Simulation summary

[GGA-PBEsol] Ta7NbC8 [R-3m, No. 166], substitutional chlorine impurity at the carbon site (site 1 of 4), Cl doping level: 12.5%: density of states within about 0.4 eV of the Fermi energy = 0.302 states/eV per atom
[BEEF-vdW] GdPd2O4 [I4_1/a, No. 88], neutral interstitial carbon, 28-atom simulation cell: density of states within about 0.4 eV of the Fermi energy = 0.276 states/eV per atom, spin polarization ratio near the Fermi energy = 3.32 %, total spin moment per cell = 27.88 Bohr magnetons, largest single-site spin moment (m_max) = 6.752 Bohr magnetons
[vdW-DF] Y8C4Bi [C2/m, No. 12], neutral carbon vacancy (site 2 of 2), 26-atom simulation cell: density of states within about 0.4 eV of the Fermi energy = 0.842 states/eV per atom
[HSE03] AuAg2Sn [P4/mmm]: density of states within about 0.4 eV of the Fermi energy = 0.267 states/eV per atom
[r2SCAN+SOC] ZrNbAl4 [F-43m, No. 216], substitutional titanium impurity at the zirconium site, site fraction 1/4: density of states within about 0.4 eV of the Fermi energy = 0.415 states/eV per atom
[GGA-PBEsol] Sc6SnGeS4 [C2/m, No. 12]: density of states within about 0.4 eV of the Fermi energy = 0.568 states/eV per atom, formation energy referenced to the P-3m1 phases of Sc3GeS2 and Sc3SnS2 = 28.93 meV/atom
[HISS] MnNi2Al3 [P4/mmm, No. 123], substitutional mercury impurity at the aluminum site (13-fold site), site fraction 1/12: density of states within about 0.4 eV of the Fermi energy = 0.252 states/eV per atom, spin polarization ratio near the Fermi energy = 0.53 %, total spin moment per cell = 15.63 Bohr magnetons, largest single-site spin moment (m_max) = 4.327 Bohr magnetons
[r²SCAN] Pd3S8 [R-3], neutral Pd interstitial, 33-atom cell: density of states within about 0.4 eV of the Fermi energy = 0.511 states/eV per atom
[r2SCAN+rVV10+SOC] Li3BaNb4O12 [Im-3, No. 204]: density of states within about 0.4 eV of the Fermi energy = 0.141 states/eV per atom
[r²SCAN] Ba2AuSn3 [Fmmm, No. 69], substitutional aluminum impurity at the tin site (site 1 of 2), site fraction 1/12: density of states within about 0.4 eV of the Fermi energy = 0.371 states/eV per atom
[r²SCAN] Ir2RhGa6 [P-3m1, No. 164], substitutional cadmium impurity at the gallium site (next to 4 Ir), site fraction 1/24: density of states within about 0.4 eV of the Fermi energy = 0.398 states/eV per atom
[vdW-DF2] HfAg3S4 [P-43m], neutral S vacancy, 32-atom cell: density of states within about 0.4 eV of the Fermi energy = 0.530 states/eV per atom
[GGA-PBEsol] Ta2V3Co [R-3m, No. 166], substitutional niobium impurity at the vanadium site, site fraction 1/12: density of states within about 0.4 eV of the Fermi energy = 1.081 states/eV per atom
[HSE06+D3(BJ)] TaPtTe5 [Cmcm, No. 63]: density of states within about 0.4 eV of the Fermi energy = 0.196 states/eV per atom
[PBEsol+SOC] PuNiGa [P31m, No. 157], substitutional calcium impurity at the plutonium site, site fraction 1/9 (remark: not the ground state): density of states within about 0.4 eV of the Fermi energy = 1.713 states/eV per atom, total spin moment per cell = 35.61 Bohr magnetons, largest single-site spin moment (m_max) = 4.437 Bohr magnetons, maximum on-site orbital magnetic moment (absolute value) = 2.716 Bohr magnetons
[r2SCAN+SOC] Sc2Ni5Cu5 [Pmmm], Hf substituting for Sc (next to 10 Cu and 8 Ni), 1 in 4: density of states within about 0.4 eV of the Fermi energy = 0.700 states/eV per atom
[r²SCAN] Fe6BSi2 [P-62m]: density of states within about 0.4 eV of the Fermi energy = 0.419 states/eV per atom, spin polarization ratio near the Fermi energy = -55.67 %, highest zone-center phonon frequency of the computed cell = 611.1 cm⁻¹, largest single-site spin moment (m_max) = 2.496 Bohr magnetons, orbital moment of the most magnetic element = 0.043 Bohr magnetons
[GGA-PBEsol] Ruddlesden–Popper Sr3V2O7 [I4/mmm], Br substituting for O (site 2 of 3), 1 in 28: density of states within about 0.4 eV of the Fermi energy = 0.309 states/eV per atom, total spin moment per cell = 0.084 Bohr magnetons
[r²SCAN] HfFe4Pd [F-43m, No. 216]: density of states within about 0.4 eV of the Fermi energy = 0.678 states/eV per atom, spin polarization ratio near the Fermi energy = -56.41 %, largest single-site spin moment (m_max) = 2.650 Bohr magnetons
[r2SCAN-L] Nb10Si7 [P-31m, No. 162], neutral silicon vacancy (6-fold site), 34-atom simulation cell (remark: doubtful: the average over energy may be far from the value at the Fermi level itself, and can even change the other way): density of states within about 0.4 eV of the Fermi energy = 0.607 states/eV per atom
[r2SCAN+rVV10] V2Cl3Br3 [P-62m, No. 189]: density of states within about 0.4 eV of the Fermi energy = 0.500 states/eV per atom, spin polarization ratio near the Fermi energy = 99.98 %, largest single-site spin moment (m_max) = 1.938 Bohr magnetons
[GGA-PBEsol] Pd5Cu2Sb [Fmmm], Ni substituting for Cu, 1 in 8: density of states within about 0.4 eV of the Fermi energy = 0.669 states/eV per atom, spin polarization ratio near the Fermi energy = -11.95 %, total spin moment per cell = 0.942 Bohr magnetons, largest single-site spin moment (m_max) = 0.635 Bohr magnetons
[rev-vdW-DF2] Ti2FeIr2PdAl2 [P-4m2]: density of states within about 0.4 eV of the Fermi energy = 0.548 states/eV per atom, spin polarization ratio near the Fermi energy = 28.86 %, largest single-site spin moment (m_max) = 0.748 Bohr magnetons
[HSE] Ru7IrSi8 [Fmmm, No. 69], neutral ruthenium vacancy (site 2 of 3), 32-atom simulation cell (remark: doubtful): density of states within about 0.4 eV of the Fermi energy = 0.129 states/eV per atom